Q: What does HSE06 give for Li2Hf3ZrN6 (Cm) (remark: doubtful: it includes the strain energy of another functional's geometry)?
A: The energy of mixing from LiHf2N3 and LiZr2N3 in the P-3m1 structure is 0.969 meV/atom.